{"formula": "(001) orthorhombic ScNiGa₂ surface", "sg": "Cmcm", "case": "6.4 Å film", "xc": "hybrid DFT (HSE06)", "electron work function [eV]": 4.1}
{"formula": "Au7Ag3", "sg": "C2/m", "xc": "DFT-PBEsol", "D(E) averaged from about 0.4 eV below to about 0.4 eV above E_F [states/eV per atom]": 0.268, "arithmetic mean of the Voigt and Reuss shear moduli [GPa]": 29.59, "Hill-averaged Young's modulus [GPa]": 83.55, "Poisson's ratio from the Hill-averaged bulk and shear moduli": 0.412}
{"formula": "orthorhombic Pd₂Ni₃PtSi₄", "sg": "Amm2", "xc": "DFT-PBEsol", "cell volume per atom [Å³/atom]": 12}
{"formula": "Rb2PtH6", "sg": "Fm-3m", "case": "(110) surface, 8.9 Å film", "xc": "DFT (r2SCAN)", "VBM depth below vacuum [eV]": 5.8}
{"formula": "cubic Ti₄C₃O", "sg": "Pm-3m", "xc": "WC", "remark": "doubtful: it includes the strain energy of another functional's geometry", "TiC–TiO mixing energy (Fm-3m endmembers as reference) [meV atom⁻¹]": -106.6}
{"formula": "CaPS₃", "case": "C_P defect in a sheet, 1 in 6", "xc": "hybrid DFT (HSE06)", "remark": "doubtful: the cell's symmetry or starting geometry may have kept it from a lower structure", "VBM depth below vacuum [eV]": 7.4}
{"formula": "(100) tetragonal FeRh₂Pt surface", "sg": "I-4m2", "case": "3.8 Å film", "xc": "PBEsol+SOC", "remark": "doubtful: it includes the strain energy of another functional's geometry", "surface energy per unit area [J/m2]": 2.6}
{"formula": "monoclinic Si₈CGe₇", "sg": "Cm", "case": "neutral Oᵢ defect, 32-atom cell", "xc": "DFT-PBEsol", "maximum host-atom displacement [Å]": 0.185}
{"formula": "triclinic ordered ZnAl₀.₂₅In₀.₇₅NO", "sg": "P1", "xc": "N12-SX", "reflectance at 589 nm [%]": 17.33, "index of refraction n for 589 nm light": 2.426, "Im(ñ) at 589 nm": 0.028, "index of refraction n for 193 nm light": 2.289, "Im(ñ) at 193 nm": 0.768}
{"formula": "orthorhombic Mg₂RhIn", "sg": "Cmcm", "xc": "SevenNet-0 (machine-learned potential)", "highest phonon frequency at q = 0 for the cell used in the calculation [cm-1]": 324.5, "Rh₃In–Mg₃In mixing energy (P63/mmc endmembers as reference) [meV atom⁻¹]": -252.5}
{"formula": "tetragonal ordered MgSe₀.₂Te₀.₈", "sg": "I-4m2", "xc": "DFT-PBEsol", "electron effective mass m* [m_e]": 0.19}
{"formula": "In4Bi2SeS", "sg": "F222", "xc": "HISS", "cell volume per atom [Å³/atom]": 27}
{"formula": "(001) monoclinic TiMoSi₄ surface", "sg": "C2/m", "case": "7.1 Å film", "xc": "DFT (r2SCAN)", "D(E) averaged from about 0.2 eV below to about 0.2 eV above E_F [states/eV per atom]": 0.537}
{"formula": "hexagonal TiCu₂Al", "sg": "P6₃/mmc", "xc": "DFT-PBEsol", "min. optical phonon freq. at Γ (imag. as negative) [cm-1]": 113.3}
{"formula": "orthorhombic BaH₄O₃", "sg": "Pmc2₁", "case": "neutral V_H defect (site 3 of 3), 32-atom cell", "xc": "vdW-DF", "total spin magnetic moment of the cell [μ_B]": 1, "largest atomic spin magnetic moment [μ_B]": 0.590}
{"formula": "tetragonal YTi₂Al₄", "sg": "I4/mmm", "case": "neutral Nᵢ defect, 28-atom cell", "xc": "DFT-PBEsol", "D(E) averaged from about 0.4 eV below to about 0.4 eV above E_F [states/eV per atom]": 0.789}
{"formula": "orthorhombic ordered V₇W₀.₅Mo₀.₅", "sg": "Cmmm", "case": "neutral W_V defect (site 2 of 6), 32-atom cell, from the pure elements", "xc": "PET-OMat-S (machine-learned potential)", "energy of formation [eV]": -0.1}
{"formula": "trigonal W₂MoSiC₄", "sg": "P3m1", "case": "neutral V_C defect (next to 1 Mo and 3 Si), 32-atom cell", "xc": "DFT (r2SCAN)", "avg. 1NN radial relaxation around the defect (+ outward, − inward) [Å]": -0.129, "maximum host-atom displacement [Å]": 0.329}
{"formula": "HfTiNbSn", "case": "(110) film, about 12 Å thick", "xc": "rev-vdW-DF2", "D(E) averaged from about 0.2 eV below to about 0.2 eV above E_F [states/eV per atom]": 0.979}
{"formula": "orthorhombic ordered Mg₀.₅Zn₀.₅Al₂O₄", "sg": "Amm2", "xc": "SevenNet-0+D3(BJ) (machine-learned potential)", "K_0 [GPa]": 205}
{"formula": "monoclinic K₂LiBO₃", "sg": "C2", "case": "neutral Hᵢ defect, 28-atom cell", "xc": "DFT (r2SCAN)", "total spin magnetic moment of the cell [μ_B]": 1, "largest atomic spin magnetic moment [μ_B]": 0.110}
{"formula": "Ta2Ge", "sg": "I4/mcm", "case": "(101) surface, 10.0 Å film", "xc": "r2SCAN+D3(BJ)", "surface energy per unit area [J/m2]": 2.6}
{"formula": "tetragonal Ru₂NiB₂", "sg": "P4/mbm", "case": "Pt_Ni defect, 1 in 8", "xc": "rMS-RPBEl", "D(E) averaged from about 0.4 eV below to about 0.4 eV above E_F [states/eV per atom]": 0.632}
{"formula": "cubic SnCoGe", "sg": "F-43m", "xc": "MACE-MPA-0 (machine-learned potential)", "K_0 [GPa]": 97}